Within LAK on r²SCAN geometries, an O atom (bonded to 3 Ga at 1.85 to 1.91 Å) in InGaZnO₄ in a low-density amorphous state at 5.24 g/cm³ (pristine structure from quench run 1) (remark: such values missed their lab check; a learned potential made the glass) is found to have a quadrupole coupling C_Q of ¹⁷O of 4.55 MHz.